Calculated properties

DFT-PBEsol predicts that orthorhombic LaRhGa3 (No. 42) has a cell parameter a of 6.075 Å, a lattice constant b of 6.061 Å, a lattice parameter c of 10.47 Å, a calculated density of 7.766 g/cc, a mean nearest-neighbour distance of 2.596 Å and an average distance from Rh to its 5 nearest neighbors of 2.463 Å. HSE12 predicts that orthorhombic sodium zirconate (Na2ZrO3) (No. 65) has a calculated Eg of 5.4 eV. hybrid DFT (HSE06) predicts that Sc2InAl2N5 (C2/m) (+2% biaxial strain in the (001) plane, other dimensions held) has a calculated Eg of 2.9 eV. DFT (LDA) gives PdAl (R-3m) a volume per atom of 14 A^3/atom. MACE-MPA-0 (machine-learned potential) gives orthorhombic Nb2WMo (No. 35) (remark: without LO-TO splitting) a highest phonon wavenumber at q = 0 (without LO–TO splitting) of 225 cm-1. DFT-PBEsol gives monoclinic AgCa2Br5 (No. 15) a volume per atom of 27 A^3/atom. DFT (r2SCAN) gives monoclinic Sn2PbSiO8 (No. 12) a min. optical phonon freq. at Γ (imag. as negative) of 94.73 cm-1. DFT (r2SCAN) predicts that trigonal MgZnO2 (No. 156) (biaxial ε∥ = +1%, (0001) plane) has a cell parameter a of 3.292 Å, a lattice parameter c of 10.16 Å, a calculated density of 4.238 g/cc, a mean nearest-neighbour distance of 1.979 Å, a minimum first-shell distance around O of 1.968 Å and a maximum first-shell bond length around oxygen of 2.002 Å. DFT-PBEsol predicts that tetragonal Mg2AgInSe4 (No. 121) (biaxial ε∥ = +1.5%, (100) plane) has a calculated Eg of 1.0 eV. DFT (r2SCAN) gives CoPtF6 (R-3) (at 3 GPa) (remark: without LO-TO splitting) a highest phonon wavenumber at q = 0 (without LO–TO splitting) of 572 cm-1. DFT (r2SCAN) gives cubic Ca4Pt (No. 221) (at the lattice parameters of Ca4Ni) (remark: without LO-TO splitting) a highest phonon wavenumber at q = 0 (without LO–TO splitting) of 235 cm-1. DFT (LDA) predicts that rhombohedral RbSr2O6At (No. 148) has an E_form of -2.0 eV atom⁻¹. hybrid DFT (HSE06) predicts that monoclinic Nb3Mo2WB6 (No. 5) has a calculated Eg of 0.0 eV. DFT-PBEsol gives rhombohedral ScAlN2 (No. 166) (under uniaxial strain of -1.6% in the [11-20] direction) a min. optical phonon freq. at Γ (imag. as negative) of 211.9 cm-1, an orientation-averaged phonon thermal conductivity at 300 K of 29.40 W/m-K, a lattice thermal conductivity perpendicular to the c axis at 300 K of 29.76 W/m-K, a c-axis lattice thermal conductivity at 300 K of 28.68 W/m-K and a directionally averaged lattice thermal conductivity at 300 K without isotope scattering of 29.41 W/m-K. DFT (LDA) gives monoclinic Mo2SSe2Te (No. 6) (biaxial ε∥ = -2%, (001) plane) an E_strain of 11.68 meV atom⁻¹ and an average in-plane stress (tensile positive) of -4.710 GPa. N12 predicts that Cs3AuCl2 (I4/mmm) (remark: without LO-TO splitting) has a highest phonon wavenumber at q = 0 (without LO–TO splitting) of 137 cm-1.